DFT results

AlP (F-43m) with Ge on 3.12% of the P sites (7.6×10²⁰ cm⁻³) (periodic array of neutral dopants, at the undoped r2SCAN lattice, site symmetry -43m, no spin-orbit coupling) was studied in LAK on r2SCAN geometries (remark: not checked against measurements; another form is close in energy, and other methods may prefer it; its carriers are neither clearly free nor bound; the valence band edge is ill-defined), where its computed centroid of the majority-spin Ge p-derived in-gap level, measured from the valence band maximum equals 0.01 eV, its computed lower band edge of the majority-spin Ge p defect band within the gap, above E_V equals -0.19 eV, its computed upper edge of the majority-spin germanium p level in the band gap above the valence-band maximum equals 0.17 eV, its degree of filling of the majority-spin germanium p level in the forbidden gap equals 100 % and its Ge projection of the majority-spin Ge p-like in-gap band equals 30 %.